{"formula": "Hf5C4N", "sg": "C2/m, No. 12", "xc": "HISS", "DOS near EF (about ±0.2 eV) [states/eV per atom]": 0.112}
{"formula": "W3MoCu2Al10", "sg": "P4/mmm", "case": "neutral W vacancy (next to 8 Al and 4 Cu), 32-atom cell", "xc": "DFT-r2SCAN", "DOS near EF (about ±0.4 eV) [states/eV per atom]": 0.207}
{"formula": "AlInCu2S2Se2", "sg": "C2, No. 5", "case": "neutral Cu vacancy (VCu) (site 1 of 2), 32-atom simulation cell, with respect to the elemental phases", "xc": "DFT-r2SCAN", "E_f [eV]": 0.65}
{"formula": "BeZnTeS", "sg": "Cm", "xc": "DFT-PBEsol", "polycrystalline transverse sound velocity [km/s]": 2.743, "elastic-constant Debye temperature TD [K]": 331.8}